formula, space group, case, theory, electronic density of states near the Fermi level (within about 0.4 eV) [states/eV per atom]
MoWPt6Cu4, I4/mmm, -, LDA, 0.649
La5Ge2Te, Fmmm, "neutral germanium-on-tellurium antisite defect, supercell of 32 atoms", LDA, 1.086